## Be2Ga2O5 (C2221)
r2SCAN results
electron effective mass m*: 0.39 m_0

## orthorhombic BiLiO₂ (Ibam)
r2SCAN results
electron effective mass m*: 0.37 m_0

## LiLuO2 (I41/amd)
PBE results
electron effective mass m*: 0.44 m_0

## perovskite-type RbNbO3 (Amm2)
r2SCAN results
electron effective mass m*: 0.75 m_0

## hexagonal BeNaAs (P6₃/mmc)
r²SCAN+rVV10 results
electron effective mass m*: 0.55 m_0

## tetragonal TlSeH (P4/nmm)
r2SCAN results
electron effective mass m*: 0.46 m_0

## orthorhombic Cu₂SiSeS₂ (Imm2)
r2SCAN results
electron effective mass m*: 0.37 m_0

## triclinic ordered GaPSe₀.₇₅S₃.₂₅ (P1)
r²SCAN+rVV10 results
electron effective mass m*: 0.89 m_0

## SrAl2As2 (R-3m)
r²SCAN+rVV10 results
electron effective mass m*: 0.34 m_0

## monoclinic SnLi₂O₂ (P2₁/m)
r2SCAN results
electron effective mass m*: 0.52 m_0

## triclinic HgAg₃AsO₄ (P1)
r2SCAN results
electron effective mass m*: 0.35 m_0

## Rb2PdPt2Te4 (Fmmm)
r²SCAN+rVV10 results
electron effective mass m*: 0.52 m_0

## monoclinic Sn₂SiSe₄ (Pc)
r2SCAN results
electron effective mass m*: 0.93 m_0

## Tl2MoO4 (Fddd)
r2SCAN results
electron effective mass m*: 0.57 m_0

## tetragonal MnLiSb (P4/nmm)
r2SCAN results
electron effective mass m*: 0.81 m_0

## TlSbS2 (P4122)
r2SCAN results
electron effective mass m*: 0.31 m_0

## hexagonal CaLiSb (P6̄2m), carriers: both
HSE06 with spin-orbit coupling where it matters results
electron effective mass m*: 0.31 m_0

## monoclinic Li₅AsO₅ (C2/m)
r2SCAN results
electron effective mass m*: 0.64 m_0

## rhombohedral Sn₆HfBa₇O₂₁ (R3̄)
r2SCAN results
electron effective mass m*: 0.27 m_0

## Tl4OBr2 (P21/m)
r2SCAN results
electron effective mass m*: 0.26 m_0

## NaCuMnS2 (P3m1)
r²SCAN+rVV10 results
electron effective mass m*: 2.29 m_0

## tetragonal Ta₂Bi₂PbO₉
r2SCAN results
electron effective mass m*: 0.49 m_0

## BaH2 (Pnma)
r²SCAN+rVV10 results
electron effective mass m*: 0.64 m_0

## Ca3Hg2I6 (R-3m)
r2SCAN results
electron effective mass m*: 1.50 m_0

## trigonal Mg₂Sb (P3̄m1)
r²SCAN+rVV10 results
electron effective mass m*: 0.28 m_0

## hexagonal ordered Ge₀.₅Si₀.₅ (P6₃mc)
r²SCAN+rVV10 results
electron effective mass m*: 0.30 m_0

## cubic HgPbCs₂Br₆ (Fm3̄m)
r²SCAN+rVV10 results
electron effective mass m*: 0.24 m_0

## rhombohedral Cr₂S₃
r2SCAN results
electron effective mass m*: 1.04 m_0

## rhombohedral NbGaPb₂O₆ (R3m)
r2SCAN results
electron effective mass m*: 1.46 m_0

## Ge4As2Te7 (R-3m)
r²SCAN+rVV10 results
electron effective mass m*: 0.16 m_0

## LiYS2 (P3m1)
r2SCAN results
electron effective mass m*: 0.89 m_0

## monoclinic BeZn₂Te₃ (Cc)
r2SCAN results
electron effective mass m*: 0.31 m_0